First-principles data

Formula	Symmetry	Theory	Wavelength of the reflectance dip [nm]	Reflectivity at the dip wavelength [%]
Al2Rh2Y	P4/nmm, No. 129	r²SCAN	600	53
PtNiSc2	P4/mmm, No. 123	r²SCAN	420	30
Sn3ZnPt4Y2	P-4m2, No. 115	r²SCAN	450	38
CuSc6Se2	P-62m, No. 189	r²SCAN	460	37
Ir5Sc2B2P	P4/mbm, No. 127	r²SCAN	710	46
GaPtCa	P63/mmc, No. 194	r²SCAN	600	53
Sn2AgPtBa	P4/nmm, No. 129	r²SCAN	400	31
MoHoC2	Pnma, No. 62	r²SCAN	490	45
SnPd2LaSb	P4/nmm, No. 129	r²SCAN	460	37
Sc4SbSe2S	P2/m, No. 10	r²SCAN	510	27
Ru5ZrSc4	P4/mmm, No. 123	r²SCAN	700	41
YAg2Zn9	R-3m	r²SCAN	670	59